{"formula": "(010)-oriented BaBrSb surface", "sg": "Fdd2", "case": "12.8 Å thin film", "xc": "PBEsol", "⟨dNN⟩ [Å]": 2.991, "geometric slab thickness excluding atomic radii [Å]": 10.00, "shortest interatomic distance [Å]": 2.738}
{"formula": "wurtzite boron nitride", "case": "N-site O, 1/18 substitution", "xc": "SevenNet-0 (machine-learned potential)", "substitutional energy [eV]": -1.23}
{"formula": "galena (PbS)", "sg": "Fm-3m", "case": "(110) surface, 12.5 Å film", "xc": "PBE", "electron affinity (EA) [eV]": 3.38, "lab value": "PbS (Fm-3m): electron affinity 4.6 eV (300 K)"}
{"formula": "lead monoselenide", "sg": "Cmcm", "case": "two-dimensional crystal, 4 monolayers", "xc": "PBE0@PBE", "calculated band gap [eV]": 1.97, "lab value": "bulk PbSe (phase not stated): band gap 0.26 eV (direct, at L point)"}
{"formula": "Co", "sg": "Fm-3m", "case": "(001) surface, 15.6 Å film", "xc": "EAM (force field)", "surface energy σ [J/m^2]": 2.47, "lab value": "Co (Fm-3m): mean surface energy 2.282 J/m² (high temperature, near melting point)"}
{"formula": "(0001)-oriented hexagonal trisodium bismuthide surface", "sg": "P6₃/mmc", "case": "4.8 Å thin film", "xc": "r2SCAN", "remark": "doubtful", "shortest interatomic distance [Å]": 3.047}
{"formula": "(0001)-oriented dirhodium trisulfide surface", "sg": "R3̄c", "case": "10.6 Å thin film", "xc": "PBE", "surface energy σ [J/m^2]": 0.98}
{"formula": "trigonal lithium metaniobate", "case": "neutral Li-on-Nb antisite defect, calculated in a cell of 40 atoms", "xc": "PBE", "calculated max. energy gap near EF [eV]": 2.551, "calculated electronic gap between occupied and empty levels [eV]": 0.000, "lab value": "undoped LiNbO3 (trigonal, R3c): band gap 4.0 eV"}
{"formula": "CHf₃N₂", "sg": "P3̄m1", "case": "neutral Hf vacancy (next to 6 N), calculated in a cell of 24 atoms", "xc": "vdW-DF-cx", "DOS within ~0.4 eV of EF [states/eV per atom]": 0.168}
{"formula": "orthorhombic platinum monosilicide", "sg": "Pnma", "xc": "WC", "DOS within ~0.2 eV of EF [states/eV per atom]": 0.243}
{"formula": "(110)-oriented rock-salt europous oxide surface", "case": "8.8 Å thin film", "xc": "PBEsol", "total magnetic moment per atom [μ_B/atom]": 3.50}
{"formula": "(100)-oriented HfO₄Sn surface", "sg": "Cmmm", "case": "6.7 Å thin film", "xc": "PBE", "electron affinity (EA) [eV]": 6.13}